- trigonal Al2 B6 N5 P3 (P3m1, trigonal): r2SCAN0 strong-absorption edge at α = 10 × 10⁴ cm⁻¹ 5.101 eV, spectral reflectance at 589 nm 17.77 %, real part of the complex refractive index at 589 nm 2.457, extinction coefficient at 589 nm 0.000, real part of the complex refractive index at 193 nm 3.091, extinction coefficient at 193 nm 0.525
- K3Ca2F7 (I4/mmm): DD-RSH-CAM strong-absorption edge at α = 10 × 10⁴ cm⁻¹ 13.04 eV, spectral reflectance at 589 nm 1.796 %, real part of the complex refractive index at 589 nm 1.310, extinction coefficient at 589 nm 0.000, real part of the complex refractive index at 193 nm 1.335, extinction coefficient at 193 nm 0.000
- monoclinic Br2 Ge1 Se1 Sr4 (P2/m, monoclinic): TASK strong-absorption edge at α = 10 × 10⁴ cm⁻¹ 2.238 eV, spectral reflectance at 589 nm 19.04 %, real part of the complex refractive index at 589 nm 2.496, extinction coefficient at 589 nm 0.331, real part of the complex refractive index at 193 nm 1.857, extinction coefficient at 193 nm 0.883
- orthorhombic O2 Se1 (Pmc2_1, orthorhombic), -0.75% equibiaxial strain in (100): HSE06+D3 strong-absorption edge at α = 10 × 10⁴ cm⁻¹ 5.684 eV, spectral reflectance at 589 nm 9.990 %, real part of the complex refractive index at 589 nm 1.924, extinction coefficient at 589 nm 0.000, real part of the complex refractive index at 193 nm 2.432, extinction coefficient at 193 nm 0.902; vs experiment: unstrained O2 Se1 (P42/mbc): refractive index = 1.76 (at 589 nm)
- cubic As1 Li3 O4 (P-43n, cubic): HSE06 strong-absorption edge at α = 10 × 10⁴ cm⁻¹ 6.877 eV, spectral reflectance at 589 nm 5.955 %, real part of the complex refractive index at 589 nm 1.646, extinction coefficient at 589 nm 0.000, real part of the complex refractive index at 193 nm 1.938, extinction coefficient at 193 nm 0.002
- cubic beryllium mercury sulfide BeHg3S4 (P-43m, cubic): rSCAN strong-absorption edge at α = 10 × 10⁴ cm⁻¹ 2.350 eV, spectral reflectance at 589 nm 26.35 %, real part of the complex refractive index at 589 nm 3.061, extinction coefficient at 589 nm 0.362, real part of the complex refractive index at 193 nm 2.295, extinction coefficient at 193 nm 1.476
- Pb2HfSnO6 (P4/mmm): GW (G0W0@HSE06) strong-absorption edge at α = 10 × 10⁴ cm⁻¹ 4.588 eV, spectral reflectance at 589 nm 16.35 %, real part of the complex refractive index at 589 nm 2.358, extinction coefficient at 589 nm 0.000, real part of the complex refractive index at 193 nm 2.319, extinction coefficient at 193 nm 1.379
- monoclinic As2 Ba1 Ge1 O8 (C2/m, monoclinic), +0.8% equibiaxial strain in (001): HSE12 strong-absorption edge at α = 10 × 10⁴ cm⁻¹ 6.693 eV, spectral reflectance at 589 nm 7.022 %, real part of the complex refractive index at 589 nm 1.721, extinction coefficient at 589 nm 0.000, real part of the complex refractive index at 193 nm 2.032, extinction coefficient at 193 nm 0.059
- monoclinic magnesium aluminum phosphide Mg3Al2P4 (C2/c, monoclinic), at 1.5 GPa: PBEsol strong-absorption edge at α = 10 × 10⁴ cm⁻¹ 2.583 eV, spectral reflectance at 589 nm 34.87 %, real part of the complex refractive index at 589 nm 3.881, extinction coefficient at 589 nm 0.102, real part of the complex refractive index at 193 nm 1.161, extinction coefficient at 193 nm 2.688
- monoclinic Hg3 S3 Te1 Zn1 (Pm, monoclinic): PBE0 (remark: doubtful: the result may have an error that comes from the set-up or the analysis) strong-absorption edge at α = 10 × 10⁴ cm⁻¹ 2.494 eV, spectral reflectance at 589 nm 22.41 %, real part of the complex refractive index at 589 nm 2.745, extinction coefficient at 589 nm 0.355
- monoclinic Ge1 O8 P2 Sr1 (C2/m, monoclinic), -2.4% equibiaxial strain in (001): PBEsol strong-absorption edge at α = 10 × 10⁴ cm⁻¹ 5.821 eV, spectral reflectance at 589 nm 8.136 %, real part of the complex refractive index at 589 nm 1.798, extinction coefficient at 589 nm 0.000, real part of the complex refractive index at 193 nm 2.160, extinction coefficient at 193 nm 0.273
- tetragonal F2 Li2 S1 Sr2 Te1 (P4mm, tetragonal): HSE06 strong-absorption edge at α = 10 × 10⁴ cm⁻¹ 4.616 eV, spectral reflectance at 589 nm 12.62 %, real part of the complex refractive index at 589 nm 2.102, extinction coefficient at 589 nm 0.000, real part of the complex refractive index at 193 nm 2.219, extinction coefficient at 193 nm 1.498
- Zn8SeTe7 (Pmm2), +2.4% shear strain between [100] and [001]: TPSSh strong-absorption edge at α = 10 × 10⁴ cm⁻¹ 3.051 eV, spectral reflectance at 589 nm 25.54 %, real part of the complex refractive index at 589 nm 3.042, real part of the complex refractive index at 193 nm 1.820
- post-perovskite MgGeO3 (Cmcm, orthorhombic), biaxially strained by +2% in the (100) plane, cell otherwise fixed: r2SCAN strong-absorption edge at α = 10 × 10⁴ cm⁻¹ 4.956 eV, spectral reflectance at 589 nm 10.23 %, real part of the complex refractive index at 589 nm 1.941, extinction coefficient at 589 nm 0.000, real part of the complex refractive index at 193 nm 2.183, extinction coefficient at 193 nm 0.364; vs experiment: unstrained MgGeO3 (phase not stated): refractive index = 1.741 (at 589 nm, least principal value)
- rhombohedral scandium aluminum oxide Sc3AlO6 (R3, rhombohedral): HSE06 strong-absorption edge at α = 10 × 10⁴ cm⁻¹ 6.390 eV, spectral reflectance at 589 nm 10.55 %, real part of the complex refractive index at 589 nm 1.962, extinction coefficient at 589 nm 0.000, real part of the complex refractive index at 193 nm 2.705, extinction coefficient at 193 nm 0.175
- coesite (SiO2), biaxially strained by +2% in the (100) plane, cell otherwise fixed: GW (G0W0@r2SCAN) strong-absorption edge at α = 10 × 10⁴ cm⁻¹ 10.47 eV, spectral reflectance at 589 nm 3.981 %, real part of the complex refractive index at 589 nm 1.498, extinction coefficient at 589 nm 0.000, real part of the complex refractive index at 193 nm 1.571, extinction coefficient at 193 nm 0.000; vs experiment: unstrained SiO2 (coesite, monoclinic, C2/c): refractive index = 1.599 (at 589 nm)